First-principles data

Crystal; System; Theory; Remark; net Ru gain per ALD cycle at a substrate temperature of 400 °C [atoms/nm²]
thermal ALD of Ru on Ru(0001) using Ru(Me-amd)2(CO)2 and HCHO; doses: 10 Pa for 2 s then 100 Pa for 10 s, with 5 s purges, Me-amd: N,N'-dimethylacetamidinate; a mean-field microkinetic model on rev-vdW-DF2 (worse than guessing on published processes); "this model missed its lab check; the model has no sink for the precursor's carbon, so any that stays limits growth; no growth of Ru, with solid C favoured; that may be false, as this functional puts deposition too far uphill; a gap in growth may be false, as a full layer can jam in the model"; 0.00